HSE06 on r2SCAN geometries predicts that an O atom (bonded to 2 In and 2 Zn; to 3 In and 1 Zn without the defect; 3.44 Å from the defect) at interstitial H (charge +1; as a hydroxyl; nearest metals Zn at 2.6 Å, Zn at 2.6 Å, Zn at 2.7 Å, In at 2.9 Å and Ga at 3.1 Å) in InGaZnO₄ (amorphous, quench rate = 270 K/ps) (remark: such values missed their lab check; a learned potential made the glass) has a quadrupole coupling C_Q of ¹⁷O of -1.95 MHz.
HSE06 on r2SCAN geometries predicts that an O atom (bonded to 3 In and 1 Zn; 3.37 Å from the defect) at interstitial H (charge -1; as a hydroxyl; nearest metals In at 2.4 Å, In at 2.5 Å, In at 2.6 Å, In at 2.7 Å and In at 2.9 Å) in amorphous phase of In-Ga-Zn-O with 10:1:1 cation stoichiometry (remark: such values missed their lab check; a learned potential made the glass; the structure isn't a minimum in HSE06; it may ionize in a larger cell; metals trap two of the electrons, and in HSE06 such forms are almost never as stable as charge +1; includes a lasting rearrangement of the glass) has a quadrupole coupling C_Q of ¹⁷O of -1.89 MHz.
r²SCAN predicts that an O atom (bonded to 3 In and 1 Zn; 3.82 Å from the defect) at an O vacancy holding one H (charge +1; as H on metal; the missing O was bonded to 3 In and 1 Zn; nearest metals Zn at 1.8 Å, In at 2.1 Å, In at 2.5 Å, In at 2.6 Å and Zn at 3.6 Å) in amorphous phase of In-Ga-Zn-O with 3:1:2 cation stoichiometry (remark: such values missed their lab check; a learned potential made the glass) has a quadrupole coupling C_Q of ¹⁷O of 1.69 MHz and a field-gradient asymmetry η of 0.58.
HSE06 on r2SCAN geometries gives an O atom (bonded to 1 In, 1 Ga and 1 Zn; 3.88 Å from the defect) at interstitial H (charge +1; as a hydroxyl; nearest metals Ga at 2.5 Å, Zn at 2.5 Å, Zn at 2.5 Å, Zn at 2.6 Å and Zn at 2.9 Å) in amorphous In-Ga-Zn oxide (In:Ga:Zn = 1:1:4) (remark: such values missed their lab check; a learned potential made the glass) a quadrupole coupling C_Q of ¹⁷O of 5.49 MHz.